Computed values

compound & space group & system & theory & remark & result \\
\hline
CHOH(a) → CH(a) + OH(a), TiN(100), N/Ti termination & - & - & harmonic transition-state theory on rev-vdW-DF2 & this method missed its lab check on barriers & lg(k$_{fwd}$/s⁻¹) at 200 °C 10.4; lg(k$_{fwd}$/s⁻¹) at 300 °C 10.9; lg(k$_{fwd}$/s⁻¹) at 400 °C 11.3; log10 of the reverse rate constant in s⁻¹ at 300 °C, per site at unit coverages 3.5 \\
hydroxylated (0001) surface of α-Al$_2$O$_3$ at a bridging OH coverage of 15.3 nm⁻² & - & band of the Si-O stretch of O bonded to two Al and Si (mixed with the skeletal bend at Si bonded to three C and O; one mode per cell) at the reacting site after the step O-H* + SiMe3Cl → O-SiMe3* + HCl, simulation cell of 1.4 nm² & GGA-PBEsol & the product may have lower forms & average bond length for the stretching mode 1.671 angstrom \\
gaseous GeF2Br⁻ & - & singlet, anion of: bromodifluorogermyl radical & ωB97X-D3(BJ) & - & zero-point vibrational energy 0.120 eV \\
non-crystalline InGaZnO$_4$ & - & O atom (bonded to 1 In, 1 Ga and 1 Zn at 1.85 to 2.10 Å), pristine, quenched model 2 & LAK on r2SCAN geometries & such values missed their lab check; a learned potential made the glass & ¹⁷O NMR quadrupolar coupling parameter C_Q 4.51 MHz \\
SiO$_2$ on Si$_{0.75}$Ge$_{0.25}$(001) with the in-plane lattice parameter of the Si$_{0.75}$Ge$_{0.25}$ fixed to that of Si & - & Si dangling bond (backed by two Si and one Ge, a centre of the Pb family) near the interface, 0.9 Å into the Si0.75Ge0.25 from interface 1, total charge -1, reaction: Si-H → H in one of that atom's back bonds & HSE06 & one path at one site in one model; a carrier stays in the bands, so the reacting atoms have another charge; this method missed its lab check & forward barrier height 1.77 eV; energy of the transition state relative to the final state 0.07 eV; reaction energy ΔE$_r$ (E$_{FS}$ − E$_{IS}$) 1.71 eV \\
fluorinated β-Ga2O3(010), with 2.9 terminal F and 8.7 bridging F per nm² & - & etch step HF(g) → F (on 1 Ga) + H (on 1 O) (HF splitting its H-F bond, starting over Ga and O), in-plane cell area of 1.37 nm² & rev-vdW-DF2//r2SCAN+rVV10 & not checked against measurements; a higher saddle may lie on the way; the surface is metastable, as it has a lower form & reaction barrier measured from the adsorbed initial state 1.00 eV; transition state energy E$_{TS}$ referenced to the free reactants -0.17 eV; backward activation energy E$_a$,b 0.22 eV \\
(10-10)-oriented GaN with one Ga–NH$_2$ bond per surface Ga and one N–H bond per surface N & - & etch step *NH + HCl(g) → Cl (on 1 Ga) + *NH-H (HCl splitting its H-Cl bond), in-plane cell area of 0.99 nm² & transition-state theory on HSE06-D3(BJ)//r2SCAN+rVV10 & not checked against measurements; a barrierless path may exist; a higher saddle may lie on the way; the saddle covers only a later part of the step & log10 of the forward rate per vacant site (s⁻¹) from the gas at a reactant partial pressure of 1 Torr and 25 °C -18.0; log10 of the forward rate per vacant site (s⁻¹) from the gas at a reactant partial pressure of 1 Torr and 250 °C -9.3; log10 of the forward rate per vacant site (s⁻¹) from the gas at a reactant partial pressure of 1 Torr and 600 °C -4.6 \\
coincidence interface of Al-terminated θ-CuAl2(001) with N-terminated WC-type TaN(0001) & - & domain-matched at 3:15 surface unit cells, 15° twist, TaN carrying strains of 0.1% and -3.7% & GGA-PBEsol & the same calculation in r2SCAN missed its lab check; an idealized interface; the partner is strained, as a thick film wouldn't be; a lower structure may exist; the parted face is only metastable & work of adhesion (W$_{adh}$) 4.76 J m⁻²; work of separation, with each side retaining its own interfacial atoms 5.30 J m⁻² \\
α-GeSe & Pnma, No. 62 & chlorine at the selenium position & r2SCAN+rVV10 with HSE06 band edges & this method missed its lab check & most positive thermodynamically stable charge state 1 e; minimum stable charge q$_{min}$ -1 e \\
CF4 adsorbed on hydroxylated bixbyite Y2O3(111), with 3.1 bridging OH per nm² & - & coverage 0.52 per nm², intact & RPBE-D3//r2SCAN+rVV10 & not checked against measurements & adsorption energy, defined as E(adsorbate/surface) − E(surface) − E(free adsorbate) -0.11 eV \\
polar orthorhombic (Pca21) Hf0.5Zr0.5O2 with Lu on 12.5% of the cation sites and compensating vacancies on 3.12% of the O sites & - & stress-free, one quasi-random Hf14Zr14Lu4O62 cell, uniform polarization reversal through the tetragonal structure & GGA-PBEsol & the same calculation in r2SCAN+rVV10 missed its lab check; real films switch at far lower fields & forward intrinsic coercive field (maximum-slope estimate from the switching path) 6.1 MV/cm; intrinsic switching field from the maximum slope of the energy path, backward 4.6 MV/cm \\
Pd3Pb2As & Cmc21 & r2SCAN structure, axes c < b < a & r2SCAN with spin–orbit coupling + Boltzmann transport with a constant mean free path & not checked against measurements & transverse Lorentz-force magnetoresistance Δρ/ρ (mean over three axes, B × MFP = 100 T nm) 1.9 %; transverse Lorentz-force magnetoresistance Δρ/ρ (mean over three axes, B × MFP = 1000 T nm) 47 %; orbital Δρ/ρ (B ∥ I, three-axis average, Bℓ = 100 T nm) 0.60 %; orbital Δρ/ρ (B ∥ I, three-axis average, Bℓ = 1000 T nm) 11 % \\